Simulation summary

| compound | symmetry | case | theory | mean density of states in a window of roughly ±0.4 eV centred on EF [states/eV per atom] |
|---|---|---|---|---|
| La2Pd2PAsO2 | P4mm | - | optB86b-vdW | 0.411 |
| NiAs-type NbS | P63/mmc | Sb substituting for Nb, 1 in 24 | DFT-PBEsol | 0.616 |
| AlB2-type hafnium diboride | P6/mmm | neutral Va_B center, 24 atoms per supercell | SCAN | 0.230 |
| La4Pt3Cu | Pmm2 | Pd_Pt center (site 3 of 3), substituted fraction x = 1/12 | DFT-PBEsol | 0.795 |
| SrAuBi | F-43m | - | hybrid DFT (HSE06) | 0.085 |
| AsP | R-3m | S_P center, substituted fraction x = 1/26 | rVV10 | 0.214 |
| Y2NiAl4Si2 | C2/m | Co_Ni center, substituted fraction x = 1/4 | DFT-PBEsol | 0.314 |
| Cu2HfAs2 | P-3m1 | S_As center, substituted fraction x = 1/18 | DFT-PBEsol | 0.265 |